Simulation summary

We ran transition-state theory on rev-vdW-DF2//r2SCAN+rVV10 on the reaction O-H* + SiMe3(OMe) → O-SiMe3* + MeOH (SiMe3(OMe) = methoxytrimethylsilane) on amorphous SiO2 with 4.1×10¹⁴ OH/cm² (A = 1.45 nm², P = 10 Pa) (remark: this method missed its lab check on sticking probabilities; one patch of a glass that a learned potential made; the slab has a lower form) and found that its Arrhenius activation energy referenced to the adsorbed state at 250 °C is 1.44 eV, its lg(k/s⁻¹) for the reaction starting from the adsorbed state, 250 °C is -2.4, its log10 of the reverse rate constant in s⁻¹ at 250 °C is -0.8 and its log10 γ (γ = reaction probability per collision) at 250 °C is -12.2.